Crystal, Space group, System, Functional, Density of states within about 0.2 eV of the Fermi level [states/eV per atom]
nickel silicide (Ni2Si), P4/nmm, "(100) surface plane, 5.1 Å film", r2SCAN, 0.419
ZrRuNiIn intermetallic, F-43m, "(110) surface plane, 4.5 Å film", PBEsol, 0.559